| Formula | Symmetry | Case | Theory | Remark | Enthalpy relative to the P4/nmm structure [meV/atom] |
|---|---|---|---|---|---|
| ordered PbS0.5Se0.5 | No. 59 | at 1.5 GPa | r²SCAN+rVV10 | doubtful: it includes the strain energy of another functional's geometry | -1.08 |